We ran PBEsol0 on O2Ti (space group P4_2/nmc) and found that its theoretical Eg (direct) is 4.764 eV. When O2Ti (anatase, I41/amd) is measured, the smallest direct gap is 3.5 eV.

When Fe2Mn (space group P-3m1) is calculated with DFT (PBEsol) (remark: not the ground state), the theoretical band-gap energy is 0.00 eV.